First-principles data

[HSE06 on r2SCAN geometries] amorphous In-Ga-Zn oxide (In:Ga:Zn = 4:1:1), O atom (bonded to 2 In and 1 Ga; 1.66 Å from the defect) at interstitial H (charge +1; as a hydroxyl; nearest metals In at 2.7 Å, Ga at 2.7 Å, In at 2.7 Å, In at 2.8 Å and In at 2.9 Å) (remark: such values missed their lab check; a learned potential made the glass): ¹⁷O quadrupole coupling C_Q (eQV_zz/h) = 3.06 MHz
[rev-vdW-DF2] CuO(cod) adsorbed on Cu(111), cod: 1,5-cyclooctadiene (remark: this method missed its lab check): formation energy relative to Cu(s), CH4(g), H2O(g) and H2(g) = 7.97 eV
[transition-state theory on HSE06-D3(BJ)//r2SCAN+rVV10] otherwise H-terminated 4H-SiC(0001) with bilayer steps, reaction Br* + H* → HBr(g) (recombinative desorption) at an atom of a step's edge and a top atom bonded to it (C-Br and Si-H), 2.62 nm² cell (remark: r2SCAN+rVV10 missed its lab check on barriers; a spin crossing wasn't calculated; a structure isn't fully relaxed; its electronic state is in doubt): lg(k/s⁻¹) at 1100 °C = 5.4, lg(k/s⁻¹) at 1350 °C = 6.8, lg(k/s⁻¹) at 1600 °C = 7.8
[ωB97M-V/SMD//B3LYP-D4] the aqueous cleavage of the Ta-O bond of TaO(OH)2-OTaO(OH)2 (a cluster model of Ta2O5) by HO2⁻ (keeping its O-O bond), 3 further explicit waters, etchant at 1 mol/L, a path on which the metal first binds the new group (remark: this method missed its lab check; rough, as its top isn't a saddle; the metal has fewer neighbors than in many solids, so may react far more easily than its film; the metal may hold too few waters; ωB97M-V's barriers on metals are below measured ones; forms with a further bridge, which can be much lower, were left out): Gibbs free energy barrier at 25 °C (largest rise from the reactants or any preceding minimum, including off-path minima) = 65.4 kJ/mol, log10 k (Eyring, per bond, k in s⁻¹, 25 °C, 1 M etchant) = 1.3
[ωB97M-V/SMD//B3LYP-D4 with no outer waters] [Cu(C4H5NO4)(H2O)3] (solvent: water), octahedral, doublet, ligand bound by 1 amine N and 2 carboxyl O; ligand, in any protonation state: iminodiacetate: highest occupied molecular orbital (HOMO) energy = -9.585 eV, LUMO energy level (E_LUMO, potentially a diffuse state) = -0.144 eV, solvation energy ΔE_solv in implicit solvent = -201.9 kJ/mol, molecular dipole moment = 8.25 D
[r²SCAN] a-InGaZnO (In:Ga:Zn = 2:1:2), O atom (of a hydroxyl; neighbours Zn at 1.94 Å (which has 4 O), In at 2.06 Å (5 O); H at 0.979 Å; 0.98 Å from the defect) at interstitial H (charge +1; as a hydroxyl; nearest metals Zn at 2.5 Å, Zn at 2.5 Å, Zn at 2.5 Å, In at 2.6 Å and In at 2.7 Å) (remark: such values missed their lab check; a learned potential made the glass; the structure isn't a minimum in HSE06; the sign means little, as η is near 1): ¹⁷O quadrupole coupling C_Q (eQV_zz/h) = 5.49 MHz, asymmetry parameter of the nuclear quadrupole interaction = 0.93
[harmonic transition-state theory on RPBE//rev-vdW-DF2] Ti(CH3)Br3* + H* → TiBr3* + CH4* over the Al-terminated γ-TiAl (110) surface (remark: a much lower path may exist): log10 of the site-normalized forward rate constant in s⁻¹ at unit coverages, 200 °C = -0.3, log10 of the site-normalized forward rate constant in s⁻¹ at unit coverages, 300 °C = 2.2, log10 of the site-normalized forward rate constant in s⁻¹ at unit coverages, 400 °C = 3.9
[HSE06 on r2SCAN+rVV10 geometries] Gd-doped polar orthorhombic Hf0.5Zr0.5O2 (Pca2₁) with Gd on 6.25% of cation sites and charge-compensating vacancies on 1.56% of O sites, clamped to the polar phase's (001) plane at +1% biaxial strain, in its own lowest orientation, one quasi-random Hf15Zr15Gd2O63 cell (remark: not checked against measurements; 4f levels left out): calculated band-gap energy (counting any defect levels) = 4.90 eV
[r2SCAN+rVV10] coincidence interface of Mo(110) with β-Si3N4(0001), matched at 15:2 surface cells, rotated by 19.5°, Si3N4 strained by 3.6% and 1.5% (remark: the same calculation in r2SCAN missed its lab check; an idealized interface; the partner is strained, as a thick film wouldn't be; a lower structure may exist): work of adhesion, W_ad = 3.68 J/m2, interfacial work of separation, each face keeping its own interfacial atoms = 3.82 J/m2
[RPBE//rev-vdW-DF2] the reaction N2H4* → NH2NH* + H* on Ru(0001) precovered with 1.3 (Cp) per nm², 1.59 nm² cell: activation energy from the adsorbed reactant = 0.96 eV, reverse activation barrier from the separately adsorbed products = 1.56 eV
[r²SCAN] AuAl2 (space group Fm-3m), interstitial H, another low site, H next to 1 Au and 2 Al, 1.56 Å from the nearest ideal Al site: smallest ħω of the three localized H modes in a rigid host lattice = 19 meV, ħω_2 of H in the frozen host (ω_1 ≤ ω_2 ≤ ω_3) = 155 meV, highest vibrational mode energy ħω of H (host atoms fixed) = 172 meV
[GGA-PBEsol] aluminum nitride AlN (space group P6_3mc, hexagonal), wurtzite structure, in biaxial tension in (0001), equal strains in the plane, free along its normal: average biaxial true stress at 7% equibiaxial strain = 21.3 GPa
[transition-state theory on rev-vdW-DF2//r2SCAN+rVV10 (no better than guessing on published processes)] clean (110) surface of molybdenum in comparison with amorphous SiO2 bearing 4.1 OH per square nanometer, initial uptake of Mo(CO)6 after the inhibitor 1,3-dimethylimidazol-2-ylidene (100 Pa; a layer with a one-molecule gap in each cell wherever it stays, which leaves SiO2 with none), precursor at 10 Pa (remark: this method missed its lab check on sticking probabilities; first steps on ideal surfaces, not a film's selectivity; one patch of a glass that a learned potential made; the slab has a lower form; this approach missed its lab check on selectivity; uptake on Mo(110) is rough; uptake on SiO2 may be too high): orders of magnitude by which uptake on Mo(110) is faster than on SiO2 at 150 °C = 11.6, orders of magnitude by which uptake on Mo(110) is faster than on SiO2 at 250 °C = 10.3, orders of magnitude by which uptake on Mo(110) is faster than on SiO2 at 350 °C = 9.3
[HSE06 on r2SCAN geometries] amorphous indium gallium oxide with an atomic In:Ga ratio of 1:2, O atom (neighbours Ga at 1.84 Å (which has 5 O), Ga at 1.87 Å (5 O), In at 2.19 Å (6 O); H at 2.29 Å; 2.29 Å from the defect) at interstitial H (charge 0; as H on metal; nearest metals Ga at 2.0 Å, Ga at 2.7 Å, Ga at 2.8 Å, Ga at 3.0 Å and Ga at 3.1 Å) (remark: a learned potential made the glass; this form is never the stable one in HSE06): integrated s spin density within the atom's PAW sphere = 0.002 electrons, spin-up minus spin-down p occupancy of the atom's PAW sphere = 0.037 electrons
[transition-state theory on ωB97M-V//r2SCAN+rVV10] a-HfO2 with an OH site density of 6.7 sites/nm², reaction [C6H5S]* + HfCl4 → Cl* + [C6H5S]HfCl3 at a full inhibitor layer of benzenethiol (bound by PhSH + OH* → C6H5S* + H2O; 4.2 per nm²), 1.19 nm² cell, gas at 10 Pa (remark: not checked against measurements; one patch of a glass that a learned potential made; other bonds change too; with estimated vibrations): Arrhenius activation energy for reaction from the adsorbed state (250 °C) = 0.79 eV, base-10 logarithm of the unimolecular rate constant from the adsorbed state in s⁻¹ at 250 °C = 5.5, log10 of the reactive sticking coefficient at 250 °C = -5.7
[CCSD(T)//ωB97X-D3(BJ)] reaction InH2Br(g) + e⁻ → InHBr⁺(g) + H(g) + 2e⁻ (remark: not checked against measurements): minimum energy thermochemically required for the reaction at 0 K = 10.17 eV
[harmonic transition-state theory on optB88-vdW//rev-vdW-DF2] reaction chd* → cyclo[CH2CHCHCHCHCH]* + H* on Mo/N-terminated β-Mo2N(001), chd: 1,3-cyclohexadiene (remark: the same calculation in rev-vdW-DF2 missed its lab check on barriers): base-10 logarithm of the forward reaction rate constant in s⁻¹ at 200 °C = 7.8, base-10 logarithm of the forward reaction rate constant in s⁻¹ at 300 °C = 8.8, base-10 logarithm of the forward reaction rate constant in s⁻¹ at 400 °C = 9.5, base-10 logarithm of the per-site reverse rate constant in s⁻¹ at 300 °C and unit coverages = 5.0, log10 of the fraction of gas-phase collisions with the surface that lead to reaction at 300 °C = 0.0
[B2GP-PLYP-D3(BJ)//ωB97X-D3(BJ)] reaction ZrHF3(g) + e⁻ → ZrHF2⁺(g) + F(g) + 2e⁻ (remark: not checked against measurements): minimum energy thermochemically required for the reaction at 0 K = 14.56 eV
[detailed balance with unit sticking on optB88-vdW//rev-vdW-DF2] Ni(PF3)4 adsorbed on the Si-terminated NiSi2(111) surface (remark: the same calculation in rev-vdW-DF2 missed its lab check on binding energies): base-10 logarithm of the desorption rate constant in s⁻¹ at 200 °C = 11.0, base-10 logarithm of the desorption rate constant in s⁻¹ at 300 °C = 12.1, base-10 logarithm of the desorption rate constant in s⁻¹ at 400 °C = 12.8
[transition-state theory on rev-vdW-DF2//r2SCAN+rVV10] pristine W(110), reaction Mo(CO)6 → Mo(CO)5* + CO* at a full inhibitor layer of benzaldehyde (bound by benzaldehyde → C7H5O* + ½ H2; 2.0 per nm²), 1.48 nm² cell, gas at 10 Pa (remark: not checked against measurements; from a constrained structure, not a true saddle; with estimated vibrations): Arrhenius activation energy for reaction from the adsorbed state (250 °C) = 0.74 eV, base-10 logarithm of the unimolecular rate constant from the adsorbed state in s⁻¹ at 250 °C = 6.0, log10(k_rev/s⁻¹) at 250 °C = -3.0, log10 of the reactive sticking coefficient at 250 °C = -9.7
[PBEsol + Boltzmann transport with a constant relaxation time] LiAg2Ge (space group Fm-3m), r2SCAN structure (remark: the same calculation in r2SCAN missed its lab check on Hall coefficients for a constant mean free path): normal Hall coefficient at 295 K (low field, negative for n-type conduction) = 1.72 ×10⁻¹⁰ m³/C
[PBEsol on HSE06 geometries] wurtzite ZnO (space group P63mc), Mg on Zn's site next to a vacancy of Zn, charge +1, spin 3/2, about Cs symmetry, nucleus: Zn with 4 O at 1.94 to 2.01 Å, 2.01 Å from the atom with the most spin, mean of 2 alike (remark: the isotropic part lacks core polarization): ⁶⁷Zn Fermi contact parameter a = -5.84 MHz, b(⁶⁷Zn) (hyperfine convention A∥ = a + 2b) = 0.81 MHz
[LC-ωPBE-D3(BJ)/SMD//B3LYP-D4] cleavage of the In–N bond by HCl in water for the In(OH)2(H2O)-NH2 cluster model of InN, 3 further explicit waters, etchant at 1 mol/L, its parts already together, a path on which the metal first binds the new group (remark: this method missed its lab check; the change with temperature is unreliable; the metal has fewer neighbors than in many solids, so may react far more easily than its film; the metal may hold too few waters; ωB97M-V's barriers on metals are below measured ones): log₁₀(k_TST/s⁻¹) per bond (80 °C, [preassociated etchant] = 1 M) = 5.7
[LAK on r2SCAN geometries] a-InGaZnO (In:Ga:Zn = 5:1:3), In atom (neighbours O at 2.04, 2.11, 2.18 and 2.28 Å; H at 1.84 Å; nearest metal Zn at 3.28 Å; 1.84 Å from the defect) at an O vacancy holding one H (charge +1; as H on metal; the missing O was bonded to 2 In, 1 Ga and 1 Zn; nearest metals In at 2.0 Å, In at 2.2 Å, Zn at 2.5 Å, Ga at 2.8 Å and Zn at 3.6 Å) (remark: such values missed their lab check, which had only other elements; a learned potential made the glass; the structure isn't a minimum in HSE06): C_Q(¹¹⁵In) = -202 MHz, asymmetry parameter of the nuclear quadrupole interaction = 0.48